DFT results

When Cu2S2Se2SiZn (C2) is calculated with DFT-r2SCAN, the ε_inf is 7.48, the ε0 − ε∞ is 2.37, the index of refraction (n) is 2.73, the double refraction is 0.093, the sub-gap reflectivity R is 0.216 and the electronic contribution to the polarizability is 25.4 Å³ per formula unit.